First-principles data

Compound	Symmetry	Method	Electron band mass [m₀]
Be1 Cd1 Se2	I-42d	DFT (LDA)	0.16